Simulation summary

r2SCAN+SOC run on CaIr₂Sn₂ [P4/nmm, No. 129], neutral antisite Ir on the Sn sublattice (4-fold site), relative to the pure elements, supercell of 30 atoms (remark: doubtful: it includes the strain energy of another functional's geometry) finished: formation enthalpy = 1.2 eV